r2SCAN+rVV10 predicts that a freestanding HfO2 membrane with (111) faces and 6 cation layers, derived from the monoclinic P21/c polymorph (bare) (remark: not checked against measurements; the k-mesh can miss a band edge) has an E_vac − E_VBM averaged over both surfaces of 7.18 eV, an electron affinity averaged over both surfaces of 2.70 eV and a calculated energy gap (counting any surface states) of 4.48 eV.

one-shot HSE06 on r2SCAN+rVV10 orbitals and geometries gives a freestanding Hf0.5Zr0.5O2 membrane with (110) faces and 8 cation layers, derived from the monoclinic P21/c polymorph (Hf and Zr in alternate planes, with 1 H2O taken up on each face per 38 Å² cell) (remark: not checked against measurements; sensitive to the arrangement of H; the k-mesh can miss a band edge) an ionisation energy I measured to the upper of the slab's two vacuum levels of 7.58 eV, an ionization energy of the surface with the lower vacuum level of 7.49 eV, an electron affinity (EA) at the higher-vacuum-level face of 2.05 eV, a lower-vacuum-level-side electron affinity of 1.96 eV and a calculated energy gap (counting any surface states) of 5.53 eV.

HSE06 on r2SCAN+rVV10 geometries gives an unsupported (011) nanosheet comprising 6 cationic layers of orthorhombic Pca21-ZrO2 (polar axis c, with 3 H2O taken up on each face and 1 × (H⁺ taken off on the positive face and H⁺ added on the negative face) per 38 Å² cell) (remark: this method missed its lab check; sensitive to the arrangement of H; the k-mesh can miss a band edge) a bulk-referenced ionization potential of the positively polarized surface of 7.26 eV and an IP (bulk VBM, P⁻ surface) of 6.89 eV.

one-shot HSE06 on r2SCAN+rVV10 orbitals and geometries predicts that I41/amd TiO2 (anatase) as a freestanding (101) slab 4 cation layers thick (2×1 cell, with 5 H2O taken up on each face per 39 Å² cell) (remark: this method missed its lab check; some molecules are loosely bound and turn easily; sensitive to the arrangement of H; the k-mesh can miss a band edge) has an average bulk-referenced IP of the two surfaces of 7.64 eV.